Computed values

| crystal | space group | functional | result |
|---|---|---|---|
| MnP-type IrSi | Pnma | HSE06 | calculated band-gap energy 0.00 eV |
| ZrHf$_{2}$B$_{6}$ | P6/mmm | PBEsol | ΔH$_{f}$ -1.08 eV/atom |